| Formula | System | Method | Remark | IR intensity per cell with the field normal to the surface [km/mol] |
|---|---|---|---|---|
| hydroxylated α-cristobalite SiO<sub>2</sub>(101) (single silanols, 4.9 OH/nm²) | band of the bend of OH bonded to Si (mixed with the Si-O stretch of OH bonded to Si; motion of the slab's own bonds; one mode per cell) at the reacting site before the step O-H* + Si(nPr)Cl3 → O-SiCl3* + C3H8, 1.6 nm² cell | r2SCAN+rVV10 | not checked against measurements | 2.2 |